Computed values

ωB97X-D3(BJ) predicts that gaseous HfH(iPr)3⁻ (doublet, anion of: hydridotriisopropylhafnium) (remark: the ion is at best metastable) has a lowest Hirshfeld spin population on one isopropyl ligand of 0.06 and a highest Hirshfeld spin population on one isopropyl ligand of 0.07.